compound, symmetry, system, theory, remark, result, experiment
Pd5Sr2P2, P4/mmm, "neutral B_i center, 36-site supercell, all Δμ = 0 relative to the elemental phases", PET-OMAD-S (machine-learned potential), -, E_form 0.69 eV, -
CoIr, R3m, "Ru_Co center (site 4 of 4), 6.25% Ru doping", r2SCAN+rVV10, not the ground state, DOS near EF (about ±0.4 eV) 1.038 states/eV per atom; DOS spin polarization near EF -31.73 %; max. atomic spin moment ms 2.070 μB, -
VCuMgO4, Cmcm, "P_O center (4-fold site), 1 in every 16 substituted", WC, doubtful: it includes the strain energy of another functional's geometry, substitutional energy 5.39 eV, -
InGaZnO4, R3m, "Be substituting for Zn, 1 in 7", DFT-r2SCAN, -, theoretical largest Eg near the Fermi energy 1.995 eV; theoretical ε(lowest unoccupied) − ε(highest occupied) 1.995 eV, undoped InGaZnO4 (R-3m): band gap = 3.5 eV (single crystal)
CaZn2Si2, I4/mmm, "(100) surface, 6.3 Å film", r2SCAN+D3(BJ)-ATM, -, vacuum work function 4.14 eV, -
β-ZrSi, Cmcm, "Bi substituting for Si, 1 in 12", MACE-MPA-0 (machine-learned potential), -, substitutional energy 2.62 eV, -
Sn4S3Se4Te, R3m, "neutral V_S center, 24 atoms/cell", DFT-HSE06, -, theoretical ε(lowest unoccupied) − ε(highest occupied) 0.164 eV, -
Al4W, Cm, "Sb_W center (11-fold site), 1 in every 6 substituted", DFT-r2SCAN, -, DOS near EF (about ±0.4 eV) 0.272 states/eV per atom, -
BiTeS2O, P4/nmm, "neutral Te_Bi center, 40 atoms/cell", DFT-r2SCAN, -, mean outward displacement of first-shell atoms from the defect site -0.134 angstrom; displacement d_max of the most displaced host atom 0.145 angstrom, -
RhSrAs(001) slab, P213, film thickness 13.0 Å, DFT-HSE06, doubtful: it includes the strain energy of another functional's geometry, surface energy per unit area 1.05 J/m², -
BaPd2Sn2, P4/nmm, "(100) surface, 4.7 Å film", DFT-r2SCAN, -, nearest-neighbor distance averaged over all atoms 2.742 angstrom; vertical distance between the film's topmost and bottommost nuclei 2.705 angstrom; minimum distance between any two atoms 2.648 angstrom, -
AuPtCa4(101) slab, P4/mmm, film thickness 4.0 Å, r2SCAN+D3(BJ), -, vacuum work function 2.55 eV, -